Computed values

[HSE06] tetragonal ordered Ca4Ga0.25Al5.75O13 in I-4: calculated band gap with spin-orbit coupling = 5.52 eV
[r2SCAN] monoclinic BaMg2Si2O7 in C2/c: shear modulus = 43 GPa, Young's modulus = 106 GPa